Relaxed structures from a DFT study of the recoil ejection of HfS3 from the surface of initially bare monoclinic HfO2(-111), then modified (O replaced by S: 5.3 per nm²)

They can include metastable forms, forms that only their symmetry keeps from distorting, and reference structures, such as a clean host or a free molecule. Many lattices were held, and may come from another functional. Learned potentials proposed many of the starting structures, and made any amorphous part.

A slab (36 Hf, 65 O and 7 S atoms), relaxed in PBEsol with the first 36 atoms held:
108
Lattice="11.8704 0 0 -4.9449 11.0328 0 0 0 23.4" pbc="T T F"
O 7.925 3.174 2
O 2.319 6.852 2
O -3.286 10.529 2
O 10.59 0.415 2.448
O 4.985 4.093 2.448
O -0.62 7.771 2.448
O 4.385 0.5 2.553
O -1.22 4.177 2.553
O 5.045 7.855 2.553
O 8.164 0.628 2.949
Hf 9.442 2.306 2.904
O 2.559 4.306 2.949
Hf 3.837 5.984 2.904
O -3.046 7.983 2.949
Hf -1.768 9.662 2.904
O 1.771 1.988 3.135
O 8.036 5.665 3.135
O 2.431 9.343 3.135
Hf 3.791 2.556 3.16
Hf -1.815 6.234 3.16
Hf 4.451 9.911 3.16
Hf 6.25 0.095 3.445
Hf 0.579 0.316 3.425
Hf 0.645 3.773 3.445
Hf 6.844 3.994 3.425
Hf 6.91 7.45 3.445
Hf 1.239 7.671 3.425
O 5.826 2.099 3.943
O 0.221 5.776 3.943
O 6.486 9.454 3.943
O -0.571 2.208 4.154
O 5.695 5.886 4.154
O 0.089 9.564 4.154
O 8.513 3.061 4.492
O 2.908 6.738 4.492
O -2.697 10.416 4.492
O 3.708 2.844 5.119
O -1.887 6.527 5.118
O 4.386 10.205 5.115
O 6.617 0.147 5.487
O 1.009 3.832 5.486
O 7.282 7.519 5.494
O 0.234 0.272 5.71
O 6.496 3.949 5.713
O 0.89 7.617 5.718
Hf 5.473 2.017 6.018
Hf -0.124 5.691 6.012
Hf 6.146 9.376 6.013
O 4.232 0.417 6.291
Hf -0.286 2.236 6.271
O -1.381 4.099 6.299
Hf 5.983 5.913 6.276
O 4.893 7.774 6.282
Hf 0.38 9.584 6.278
O 9.637 1.679 6.505
Hf 8.522 3.511 6.479
O 4.034 5.353 6.506
Hf 2.93 7.178 6.473
O -1.577 9.046 6.517
Hf -2.676 10.882 6.488
Hf 8.382 0.096 6.699
Hf 2.776 3.763 6.722
Hf -2.827 7.459 6.711
O 2.435 9.167 7.045
O 1.734 1.832 7.072
O 8.021 5.503 7.065
O 7.223 1.908 7.197
O 1.622 5.572 7.22
O -3.976 9.295 7.227
O 4.522 2.969 7.556
O -1.074 6.643 7.553
O 5.192 10.307 7.561
O -0.337 2.548 8.361
O 5.949 6.23 8.357
O 0.361 9.843 8.352
O 8.733 3.461 8.621
O 3.178 7.148 8.61
O 8.065 0.003 8.748
O -2.406 10.912 8.664
O 2.482 3.666 8.804
O -3.137 7.39 8.766
Hf 2.093 9.016 9.245
Hf 1.341 1.714 9.309
Hf 7.46 1.951 9.317
Hf 7.666 5.379 9.288
Hf 1.894 5.649 9.331
Hf -3.686 9.36 9.331
O 5.524 1.425 9.383
O -0.019 5.113 9.502
Hf -1.168 6.83 9.537
Hf 5.085 10.512 9.544
Hf 4.467 3.2 9.566
O 6.282 8.812 9.563
O 0.168 0.089 9.661
O 6.445 3.746 9.706
O 0.857 7.419 9.68
Hf -1.295 3.541 9.815
Hf 5.029 7.214 9.836
Hf -0.519 10.807 9.896
O -2.356 5.326 10.213
O 3.932 8.984 10.212
S 9.282 1.538 10.954
S 3.722 5.282 10.974
S -1.876 8.873 10.975
S 3.215 1.665 11.069
S 0.387 2.792 11.335
S 6.805 6.437 11.304
S 1.291 10.124 11.297

A slab (36 Hf, 65 O and 7 S atoms), relaxed in RPBE with the first 36 atoms held:
108
Lattice="11.8704 0 0 -4.9449 11.0328 0 0 0 23.4" pbc="T T F"
O 7.925 3.174 2
O 2.319 6.852 2
O -3.286 10.529 2
O 10.59 0.415 2.448
O 4.985 4.093 2.448
O -0.62 7.771 2.448
O 4.385 0.5 2.553
O -1.22 4.177 2.553
O 5.045 7.855 2.553
O 8.164 0.628 2.949
Hf 9.442 2.306 2.904
O 2.559 4.306 2.949
Hf 3.837 5.984 2.904
O -3.046 7.983 2.949
Hf -1.768 9.662 2.904
O 1.771 1.988 3.135
O 8.036 5.665 3.135
O 2.431 9.343 3.135
Hf 3.791 2.556 3.16
Hf -1.815 6.234 3.16
Hf 4.451 9.911 3.16
Hf 6.25 0.095 3.445
Hf 0.579 0.316 3.425
Hf 0.645 3.773 3.445
Hf 6.844 3.994 3.425
Hf 6.91 7.45 3.445
Hf 1.239 7.671 3.425
O 5.826 2.099 3.943
O 0.221 5.776 3.943
O 6.486 9.454 3.943
O -0.571 2.208 4.154
O 5.695 5.886 4.154
O 0.089 9.564 4.154
O 8.513 3.061 4.492
O 2.908 6.738 4.492
O -2.697 10.416 4.492
O 3.703 2.854 5.16
O -1.892 6.533 5.159
O 4.381 10.212 5.157
O 6.627 0.151 5.531
O 1.019 3.838 5.529
O 7.293 7.524 5.54
O 0.239 0.28 5.76
O 6.504 3.959 5.762
O 0.897 7.626 5.77
Hf 5.475 2.035 6.071
Hf -0.121 5.705 6.064
Hf 6.149 9.392 6.067
O 4.233 0.424 6.369
Hf -0.279 2.248 6.353
O -1.379 4.103 6.376
Hf 5.988 5.924 6.357
O 4.894 7.779 6.358
Hf 0.385 9.595 6.362
Hf 8.52 3.505 6.537
Hf 2.927 7.171 6.529
Hf -2.68 10.877 6.544
O 9.639 1.679 6.563
O 4.035 5.355 6.558
O -1.576 9.046 6.57
Hf 8.386 0.081 6.786
Hf 2.783 3.746 6.813
Hf -2.822 7.444 6.8
O 1.732 1.835 7.172
O 8.014 5.504 7.173
O 2.428 9.169 7.153
O 7.215 1.908 7.296
O 1.618 5.569 7.32
O -3.979 9.299 7.33
O 4.548 2.98 7.666
O -1.052 6.643 7.662
O 5.212 10.305 7.672
O -0.353 2.516 8.514
O 5.927 6.202 8.508
O 0.336 9.813 8.499
O 8.736 3.464 8.744
O 3.181 7.153 8.732
O -2.403 10.925 8.804
O 8.074 0.005 8.879
O 2.492 3.658 8.946
O -3.125 7.391 8.897
Hf 2.092 9.015 9.415
O 5.513 1.412 9.527
Hf 1.343 1.719 9.503
Hf 7.462 1.95 9.468
Hf 7.661 5.382 9.466
Hf 1.899 5.651 9.484
Hf -3.677 9.364 9.486
O -0.024 5.097 9.629
Hf 4.468 3.199 9.731
Hf -1.166 6.83 9.69
O 6.281 8.798 9.696
Hf 5.088 10.514 9.699
O 0.171 0.089 9.892
O 6.447 3.744 9.925
O 0.861 7.416 9.904
Hf -1.3 3.52 10.011
Hf 5.028 7.194 10.034
Hf -0.52 10.784 10.102
O -2.356 5.33 10.425
O 3.935 8.988 10.421
S 9.228 1.533 11.18
S 3.667 5.291 11.205
S -1.921 8.86 11.203
S 3.241 1.671 11.3
S 6.811 6.438 11.527
S 1.301 10.119 11.516
S 0.387 2.805 11.563
